DFT results

crystal; space group; theory; result
HfSr2GeO6; P4/mbm; r2SCAN+rVV10; magnetic moment per atom 0.0 μB/atom
strontium aluminum fluoride (SrAlF5); Cmcm; r2SCAN meta-GGA; calculated minimum vertical gap between the valence and conduction bands 7.22 eV
LaMnNi3Cu intermetallic; P63/mmc; r2SCAN meta-GGA; E_f -0.2 eV/atom
lutetium silver fluoride (LuAgF4); Cm; HSE06 hybrid DFT; volume per atom 13 Å3/atom
WMgSrBaO6; F-43m; HSE06 hybrid DFT; calculated energy band gap 4.4 eV
potassium platinum thallium boride (KPt6TlB2); P6/mmm; r2SCAN meta-GGA; "shear modulus 40 GPa; elastic modulus 110 GPa"
Ba4CdS5; I4/m; r2SCAN meta-GGA; magnetic moment per atom 0.0 μB/atom
KYPb intermetallic; F-43m; HSE06 hybrid DFT; calculated energy band gap 0.9 eV